Computed values

| Formula | Functional | Remark | Migration barrier of the Ni interstitial or interstitialcy (along [22-1]) [eV] |
|---|---|---|---|
| Ni diffusion along the Σ9 (114)[1-10] symmetric tilt grain boundary in bcc W | PBEsol | the same calculation in r2SCAN missed its lab check; may depend on the cell's width | 4.29 |